Calculated properties

At the LAK on r2SCAN geometries level, a Ga atom (neighbours O at 1.82, 1.84, 1.87 and 1.89 Å; nearest metal Ga at 3.14 Å; 4.43 Å from the defect) at an O vacancy (charge +1; the missing O was bonded to 1 In, 1 Ga and 1 Zn; nearest metals Ga at 1.6 Å, Zn at 2.4 Å, In at 3.3 Å, Zn at 3.3 Å and Zn at 3.4 Å) in low-density a-InGaZnO4 (ρ = 5.24 g/cm³) (remark: a learned potential made the glass; this form is never the stable one in HSE06) shows a s contribution to the local spin moment in the PAW sphere of 0.004 electrons, a p-electron spin moment of the atom within its PAW sphere of 0.004 electrons and a d contribution to the atomic spin moment inside the PAW sphere of 0.001 electrons.